First-principles data

* Cu3S3TeV (space group #160): DFT (r2SCAN) highest infrared-active longitudinal optical mode frequency 451 1/cm